DFT results

compound  symmetry  system  theory  remark  formation enthalpy [eV/atom]
HgZn5Se3Te3  P3m1  -  DFT-PBEsol  -  -0.43
RhIrGe4  P4/mmm  -  DFT (LDA)  doubtful: it includes the strain energy of another functional's geometry  -0.23
In2Ni2Mg3  R-3m  -  DFT (r2SCAN)  -  -0.18
TiW2CuCo8  P3m1  -  DFT (r2SCAN)  -  0.04
Fe2RuBi3O9  C2/m  -  DFT-PBEsol  doubtful  -1.09
Hf2S  P63/mmc  -  r2SCAN-L  -  -1.12
OsRbCsO4  I-4  78% unlike-species pairs, I-4 ordering  DFT-PBEsol  -  -1.41
Y3Ga2PbGe  Cm  -  DFT (r2SCAN)  -  -0.76
Ga2InSe4  Pm  -  rev-vdW-DF2  -  -0.49
Ni3Pd3FeMn  C2/m  -  DFT (LDA)  doubtful: it includes the strain energy of another functional's geometry  0.01
Cu2AgFrS2  C2/m  -  DFT-PBEsol  -  -0.46
MoHf4S8Te2  P3m1  -  r2SCAN+rVV10  -  -1.47
MgHg2Zn3Se6  Pmm2  -  WC  doubtful: it includes the strain energy of another functional's geometry  -0.57
IrTl2PO8  Cmmm  -  LAK  doubtful: it includes the strain energy of another functional's geometry  -1.07
Cu4LuYO8  I-4  -  DFT-PBEsol  -  -1.76
Cr2PbSrO8  I-4m2  -  DFT (r2SCAN)  -  -2.15